First-principles data

Crystal  Space group  Theory  Result
2H-SiC  P63mc  r2SCAN  S11 + S12 at 0 K 1.62 1/TPa; compliance coefficient S13 (0 K) -0.13 1/TPa; compliance coefficient S33 (0 K) 1.80 1/TPa
Mo3WSe8  P-6m2  r²SCAN+rVV10  S11 + S12 at 0 K 4.39 1/TPa; compliance coefficient S13 (0 K) -1.03 1/TPa; compliance coefficient S33 (0 K) 21.9 1/TPa
ZrCuSiP  P4/nmm  r2SCAN  S11 + S12 at 0 K 3.43 1/TPa; compliance coefficient S13 (0 K) -1.38 1/TPa; compliance coefficient S33 (0 K) 5.75 1/TPa
Nb2AlC MAX phase  P63/mmc  r2SCAN  S11 + S12 at 0 K 3.02 1/TPa; compliance coefficient S13 (0 K) -1.17 1/TPa; compliance coefficient S33 (0 K) 4.19 1/TPa
magnesium metaniobate (MgNb2O6)  Pbcn  r2SCAN  compliance coefficient S11 (0 K) 6.39 1/TPa; compliance coefficient S22 (0 K) 6.16 1/TPa; compliance coefficient S33 (0 K) 4.88 1/TPa; compliance coefficient S12 (0 K) -2.34 1/TPa; compliance coefficient S13 (0 K) -2.04 1/TPa; compliance coefficient S23 (0 K) -0.89 1/TPa
Pd4Sc5Si6  Immm  r2SCAN  compliance coefficient S11 (0 K) 6.38 1/TPa; compliance coefficient S22 (0 K) 5.13 1/TPa; compliance coefficient S33 (0 K) 5.95 1/TPa; compliance coefficient S12 (0 K) -2.14 1/TPa; compliance coefficient S13 (0 K) -1.43 1/TPa; compliance coefficient S23 (0 K) -1.24 1/TPa
Ga3Sr3SbSi2O14  P321  r2SCAN  S11 + S12 at 0 K 5.72 1/TPa; compliance coefficient S13 (0 K) -2.16 1/TPa; compliance coefficient S33 (0 K) 6.49 1/TPa
α-dimagnesium tricarbide  -  r2SCAN  compliance coefficient S11 (0 K) 6.87 1/TPa; compliance coefficient S22 (0 K) 9.31 1/TPa; compliance coefficient S33 (0 K) 8.75 1/TPa; compliance coefficient S12 (0 K) -3.06 1/TPa; compliance coefficient S13 (0 K) -1.62 1/TPa; compliance coefficient S23 (0 K) -2.30 1/TPa
BaLaAlO4  P212121  r2SCAN  compliance coefficient S11 (0 K) 6.00 1/TPa; compliance coefficient S22 (0 K) 6.63 1/TPa; compliance coefficient S33 (0 K) 6.73 1/TPa; compliance coefficient S12 (0 K) -1.14 1/TPa; compliance coefficient S13 (0 K) -1.73 1/TPa; compliance coefficient S23 (0 K) -2.25 1/TPa
La3CoAlS7  P63  r2SCAN  S11 + S12 at 0 K 13.3 1/TPa; compliance coefficient S13 (0 K) -9.43 1/TPa; compliance coefficient S33 (0 K) 28.8 1/TPa
CaFe2O4-type Gd2BaO4  -  r2SCAN  compliance coefficient S11 (0 K) 7.43 1/TPa; compliance coefficient S22 (0 K) 5.13 1/TPa; compliance coefficient S33 (0 K) 6.87 1/TPa; compliance coefficient S12 (0 K) -1.38 1/TPa; compliance coefficient S13 (0 K) -2.16 1/TPa; compliance coefficient S23 (0 K) -1.76 1/TPa
Ba4Mn3O10  Cmce  r²SCAN+U  compliance coefficient S11 (0 K) 6.04 1/TPa; compliance coefficient S22 (0 K) 7.24 1/TPa; compliance coefficient S33 (0 K) 7.99 1/TPa; compliance coefficient S12 (0 K) -1.78 1/TPa; compliance coefficient S13 (0 K) -1.44 1/TPa; compliance coefficient S23 (0 K) -2.74 1/TPa